1. Zr2TiZn (space group P42/mmc): PET-MAD-S 1.6 (machine-learned potential) energy of formation -0.08 eV/atom
2. tetragonal Si$_{2}$VW$_{2}$ (space group P4/mbm): AM05+SOC (remark: doubtful: it includes the strain energy of another functional's geometry) energy of formation -0.20 eV/atom
3. orthorhombic PdTa$_{4}$ (space group Fmmm): hybrid DFT (HSE06) energy of formation -0.16 eV/atom
4. orthorhombic ordered Mg$_{0.25}$Zn$_{0.75}$O (space group Amm2): SevenNet-0 (machine-learned potential) energy of formation -1.75 eV/atom
5. Cs3Ta2NbO9 (space group Cmmm): SevenNet-l3i5 (machine-learned potential) energy of formation -2.31 eV/atom
6. cubic IrMgNiSc (space group F-43m): DFT (r2SCAN) energy of formation -0.59 eV/atom
7. Cd2SnSiAs4 (space group I-4): DFT (r2SCAN) (remark: doubtful: two programs disagree under PBEsol) energy of formation -0.20 eV/atom
8. tetragonal Al$_{4}$AsBi$_{2}$Sb (space group I-4): DFT-PBEsol energy of formation -0.07 eV/atom
9. trigonal BaIr$_{2}$O$_{6}$ (space group P-31m): rSCAN (remark: doubtful: it includes the strain energy of another functional's geometry) energy of formation -1.42 eV/atom
10. Rb2InBiBr4Cl2 (space group P1): r2SCAN+SOC (remark: doubtful: it includes the strain energy of another functional's geometry) energy of formation -1.43 eV/atom
11. orthorhombic AuCsTe$_{2}$Zn (space group Cmme): DFT (r2SCAN) energy of formation -0.71 eV/atom
12. trigonal CaCu$_{2}$ScSn$_{2}$ (space group P-3m1): MACE-MPA-0 (machine-learned potential) energy of formation -0.49 eV/atom
13. orthorhombic Mn$_{6}$NbTa$_{2}$V$_{3}$ (space group Cmmm): DFT (r2SCAN) energy of formation -0.08 eV/atom
14. tetragonal NaRbTe (space group P4/nmm): hybrid DFT (HSE06) energy of formation -1.12 eV/atom
15. monoclinic BiLi$_{2}$SbSe$_{4}$ (space group P2/m): hybrid DFT (HSE06) energy of formation -0.71 eV/atom
16. rhombohedral Ge$_{7}$STe$_{6}$ (space group R-3m): DFT-PBEsol energy of formation -0.11 eV/atom